Calculated properties

A sheet of 2H-LaBr₂ (4-layer stack) was studied in PBE+D3(BJ), where its cleavage energy Ecl equals 0.26 J/m². Within DFT-PBEsol, the (11-20) surface of KLuS2 in R-3m (4.0 Å film) (remark: doubtful: it includes the strain energy of another functional's geometry) is found to have a surface energy per unit area of 0.56 J/m².